{"formula": "GeS2", "case": "2D slab, -0.8% in-plane biaxial strain", "xc": "GGA-PBE", "ionization energy [eV]": 5.62}
{"formula": "CdCoBr4", "case": "2D slab", "xc": "GGA-PBEsol", "ionization energy [eV]": 6.09}